Computed values

the reaction RhCl(CO)2* → RhCl(CO)* + CO* on Al/Rh-terminated RhAl(110) precovered with 11.9 H per nm², 1.01 nm² cell by rev-vdW-DF2 (remark: the saddle has no imaginary mode on a rigid slab) → transition-state Rh–C bond length for the bond being broken 3.13 Å, q_Bader(ads) at the TS -1.32 e, ZPE correction to the forward barrier -0.02 eV